DFT results

Task: estimate the r2SCAN+rVV10 result for RuAg₂TlCl₈ [P2/m, no. 10].
Answer: size of the spin moment per ruthenium atom with spin-orbit interaction included 0.72 μB

Task: estimate the r2SCAN meta-GGA result for IrPaCsO₆ [Imma, no. 74].
Answer: size of the spin moment per iridium atom with spin-orbit interaction included 0.87 μB and total ms (with SOC) 0.08 μB per formula unit

Q: What does r2SCAN+rVV10 give for ScCe₂Tl₃S₆ [C2/m, no. 12]?
A: The size of the spin moment per cerium atom with spin-orbit interaction included is 0.98 μB and the total ms (with SOC) is 1.98 μB per formula unit.

Q: What does r2SCAN+rVV10 give for UPaCs₂S₆ [Fm3̄m, no. 225]?
A: The size of the spin moment per uranium atom with spin-orbit interaction included is 1.08 μB.

Q: What does r2SCAN meta-GGA give for Tl2AuF8 [C2/m]?
A: The size of the spin moment per gold atom with spin-orbit interaction included is 0.55 μB.

Q: What does r2SCAN+rVV10 give for ScY₃Sb₂ [Ibam, no. 72]?
A: The size of the spin moment per scandium atom with spin-orbit interaction included is 0.24 μB and the total ms (with SOC) is 0.55 μB per formula unit.

Task: estimate the r2SCAN meta-GGA result for IrBaRb₂O₅ [Immm, no. 71].
Answer: size of the spin moment per iridium atom with spin-orbit interaction included 0.97 μB

Q: What does r2SCAN+U give for CrBiTeO₆ [P3̄1c, no. 163]?
A: The size of the spin moment per chromium atom with spin-orbit interaction included is 2.42 μB.

Task: estimate the r2SCAN meta-GGA result for BiNiZr₂ [P2₁/m, no. 11].
Answer: size of the spin moment per nickel atom with spin-orbit interaction included 0.31 μB

Q: What does r2SCAN meta-GGA give for Hf3CrCo8 [R3m]?
A: The size of the spin moment per hafnium atom with spin-orbit interaction included is 0.27 μB, the size of the spin moment per chromium atom with spin-orbit interaction included is 3.26 μB and the total ms (with SOC) is 13.49 μB per formula unit.

Task: estimate the r2SCAN meta-GGA result for AmHF₁₀B₂ [P2₁/m, no. 11].
Answer: size of the spin moment per americium atom with spin-orbit interaction included 5.18 μB and total ms (with SOC) 5.82 μB per formula unit

Q: What does r2SCAN meta-GGA give for FeGeOTe [P4/nmm, no. 129]?
A: The size of the spin moment per iron atom with spin-orbit interaction included is 3.43 μB.

Task: estimate the r2SCAN+rVV10 result for Pu₂Tl₂TeSe₆ [C2/m, no. 12].
Answer: size of the spin moment per plutonium atom with spin-orbit interaction included 4.63 μB and total ms (with SOC) 9.70 μB per formula unit

Q: What does r2SCAN meta-GGA give for Fe₂Ta₄N [Fd3̄m, no. 227]?
A: The size of the spin moment per iron atom with spin-orbit interaction included is 2.36 μB and the total ms (with SOC) is 4.49 μB per formula unit.

Q: What does r2SCAN meta-GGA give for PtCo₅ [P4/mmm, no. 123]?
A: The size of the spin moment per platinum atom with spin-orbit interaction included is 0.31 μB and the total ms (with SOC) is 9.75 μB per formula unit.

Task: estimate the r2SCAN meta-GGA result for NpLiKF₆ [P3̄1c, no. 163].
Answer: size of the spin moment per neptunium atom with spin-orbit interaction included 2.44 μB and total ms (with SOC) 2.87 μB per formula unit

Task: estimate the r2SCAN+U result for NaCrPuO6 [C2/c].
Answer: size of the spin moment per plutonium atom with spin-orbit interaction included 2.28 μB and total ms (with SOC) 2.88 μB per formula unit

Task: estimate the r2SCAN+U result for Cs₃PuP₂O₈ [C2/m, no. 12].
Answer: size of the spin moment per plutonium atom with spin-orbit interaction included 4.29 μB and total ms (with SOC) 4.85 μB per formula unit

Q: What does r2SCAN+rVV10 give for EuBi3O4Br4 [P4mm]?
A: The size of the spin moment per europium atom with spin-orbit interaction included is 6.01 μB and the total ms (with SOC) is 5.98 μB per formula unit.

Task: estimate the r2SCAN meta-GGA result for SnSc₈Sb₅ [I4̄, no. 82].
Answer: size of the spin moment per scandium atom with spin-orbit interaction included 0.42 μB and total ms (with SOC) 5.00 μB per formula unit

Q: What does r2SCAN meta-GGA give for EuV2O6(IO3) [Pbcm]?
A: The size of the spin moment per europium atom with spin-orbit interaction included is 5.94 μB and the total ms (with SOC) is 5.98 μB per formula unit.

Task: estimate the r2SCAN meta-GGA result for GaIrMnV [I4̄m2, no. 119].
Answer: size of the spin moment per vanadium atom with spin-orbit interaction included 1.45 μB, size of the spin moment per manganese atom with spin-orbit interaction included 3.24 μB, size of the spin moment per iridium atom with spin-orbit interaction included 0.17 μB and total ms (with SOC) 1.80 μB per formula unit

Task: estimate the r2SCAN+U result for PuInCs₂Br₆ [P2₁/c, no. 14].
Answer: size of the spin moment per plutonium atom with spin-orbit interaction included 4.64 μB

Q: What does r2SCAN+rVV10 give for CeFrTe₂ [R3̄m, no. 166]?
A: The size of the spin moment per cerium atom with spin-orbit interaction included is 1.04 μB.